Q: What does RPBE give for the Zr_Si^× defect (site 1 of 3) in ZrSiC2 (P3m1, trigonal) (36-atom simulation cell, with respect to the elemental phases) (remark: doubtful: it includes the strain energy of another functional's geometry)?
A: The formation energy is -0.70 eV.

Q: What does MACE-MPA-0 (machine-learned potential) give for the Li_i^× defect in Li2ClBr (P3m1, trigonal) (36-atom simulation cell, with respect to the elemental phases)?
A: The formation energy is -0.54 eV.